First-principles data

[DFT-r2SCAN] CrCo7 (space group P-6m2), V_{Co}⁰ center (site 3 of 3), 24-atom cell, Co-rich (remark: doubtful): formation energy = 3.0 eV